First-principles data

| crystal | space group | functional | remark | maximum on-site magnetic moment [Bohr magnetons] | saturation magnetic polarisation Js [T] | energy of the lowest non-ferromagnetic order relative to the ferromagnetic state [meV per magnetic atom] |
|---|---|---|---|---|---|---|
| Tl4Cu3F12 | No. 148 | r²SCAN | the magnetic order is undecided | 0.72 | 0.00 | -8.5 |